compound; space group; system; theory; largest lasting moment of a d shell in the paramagnet [μB]; largest instantaneous moment of a d shell [μB]
CoAuAg2; R3m; keeping the PtAuAg2 lattice; PBEsol+DMFT; 1.807; 1.938